Calculated properties

Q: What does MACE-MPA-0 (machine-learned potential) give for a neutral H interstitial defect in wurtzite magnesium oxide (36-atom simulation cell, O-rich chemical potentials)?
A: The formation energy E_f is 1.29 eV.

Task: estimate the PBE+rVV10L result for neutral Zr on the Sr site in rhombohedral SrZrAs2 [R-3m] (28-atom cell, chemical potentials of the pure elements) (remark: doubtful: it includes the strain energy of another functional's geometry).
Answer: formation energy E_f 0.59 eV